First-principles data

Experimentally, Ar (solid, Fm-3m) has an exciton binding energy of 2.36 eV (depends on the exciton model applied). Experimentally, Ar (solid, Fm-3m) at ambient pressure has a refractive index of 1.291 (at 589 nm, 20 K). G0W0+BSE gives Ar (Fm-3m) (at 4 GPa) a binding energy of the lowest direct exciton of 1.555 eV, an energy of the lowest bright exciton of 12.24 eV and a refractive index at 589 nm with excitons of 1.465.
As measured, LaF3 (P-3c1) has a refractive index of 1.592 (single crystal, at 1064 nm, 300 K). HSE06+BSE predicts that LaF3 (P63/m) (remark: doubtful) has a binding energy of the lowest direct exciton of 2.450 eV, an energy of the lowest bright exciton of 7.596 eV and a refractive index at 589 nm with excitons of 1.554.
HSE06+BSE predicts that Li5HF4 (R-3m) has a binding energy of the lowest direct exciton of 1.824 eV, an energy of the lowest bright exciton of 5.269 eV and a refractive index at 589 nm with excitons of 1.607.
HSE06+BSE predicts that C2H3P (Cmc21) has a binding energy of the lowest direct exciton of 2.525 eV and an energy of the lowest bright exciton of 3.938 eV.
HSE06+BSE gives AsF4 (P1) a binding energy of the lowest direct exciton of 3.455 eV, an energy of the lowest bright exciton of 4.294 eV and a refractive index at 589 nm with excitons of 1.626.
HSE06+BSE predicts that C3H7PO2 (P-1) (at 2 GPa) has a binding energy of the lowest direct exciton of 2.552 eV, an energy of the lowest bright exciton of 4.155 eV and a refractive index at 589 nm with excitons of 1.841.
HSE06+BSE predicts that K5AgO2Se (P4/mmm) has a binding energy of the lowest direct exciton of 1.323 eV.